Task: estimate the revTPSS result for Cu4SSeTe2 (space group P3m1) (remark: doubtful: it includes the strain energy of another functional's geometry).
Answer: formation energy 0.1 eV/atom